DFT results

As measured, AlNi3 (Pm-3m) has a saturation moment per atom of 0.0575 μB (L12). Calculations on L12 AlNi3 with r2SCAN+rVV10 yield a net moment of 0.2 μB per atom.